DFT-r2SCAN run on YCu2Ga2 (I4/mmm), neutral Y vacancy (VY), 25-atom cell finished: density of states within about 0.4 eV of the Fermi level = 0.459 states/eV per atom
DFT-PBEsol run on (100)-oriented MgNi2P2 surface (I4/mmm), 7.6 Å film finished: work function = 4.5 eV
DFT-r2SCAN run on Hf2S (P63/mmc), Ga substituting for Hf (GaHf), 1 in 16 finished: density of states within about 0.4 eV of the Fermi level = 0.366 states/eV per atom
MACE-MPA-0 (machine-learned potential) run on MgCd2Se3 (Cm), As substituting for Se (AsSe) (site 2 of 6), 1 in 12 finished: substitution energy = 1.4 eV
DFT-PBEsol run on (110)-oriented Cu2HgGeS2Te2 surface (Fmm2), 5.8 Å film finished: calculated band gap = 0.5 eV
DFT (LDA) run on ordered In0.5Al0.5P0.75As0.25 (Cm), Se substituting for As (SeAs), 1 in 4 finished: calculated widest gap near the Fermi level = 0.966 eV, calculated gap between filled and empty levels = 0.000 eV
BEEF-vdW run on Hf3Te2 (I4/mmm), Rh substituting for Hf (RhHf) (10-fold site), 1 in 15 finished: density of states within about 0.4 eV of the Fermi level = 0.611 states/eV per atom
DD-r²SCANH run on NaLi2MoF6 (R-3), Br substituting for F (BrF), 1 in 24 finished: calculated widest gap near the Fermi level = 7.775 eV, calculated gap between filled and empty levels = 7.775 eV, net spin moment of the cell = 12 μB, largest spin moment on one atom = 2.035 μB
DFT-HSE06 run on Mo3Al8 (C2/m), Fe substituting for Mo (FeMo) (12-fold site), 1 in 9 finished: density of states within about 0.4 eV of the Fermi level = 0.077 states/eV per atom, spin polarisation near the Fermi level = 17.13 %, net spin moment of the cell = 1.996 μB, largest spin moment on one atom = 2.615 μB
HSE12s run on TlPO3 (P21/c) finished: calculated smallest direct gap = 5.351 eV
GAM run on (100)-oriented LaRhGeO surface (P4/nmm), 8.2 Å film finished: ionization energy = 3.5 eV
DFT-HSE06 run on La2Ni4AgP3 (P-4m2), neutral interstitial Ni (Ni(i)), 30-atom cell finished: density of states within about 0.4 eV of the Fermi level = 0.346 states/eV per atom
DFT-r2SCAN run on YZrAs (P4/nmm), P substituting for As (PAs), 1 in 8 finished: substitution energy = -0.1 eV
DFT-r2SCAN run on TiNi7 (Fm-3m), neutral Ti on the Ni site (TiNi) (next to 12 Ni), 32-atom cell finished: mean outward shift of the defect site's first shell of neighbours = 0.024 Å, largest shift of a host atom = 0.024 Å
DFT-r2SCAN run on (10-10)-oriented VCu2 surface (P6/mmm), 14.3 Å film finished: density of states within about 0.2 eV of the Fermi level = 0.765 states/eV per atom
DFT (LDA) run on MoRu3Al2 (P4/mmm) (remark: doubtful: it includes the strain energy of another functional's geometry) finished: formation energy = -0.5 eV per atom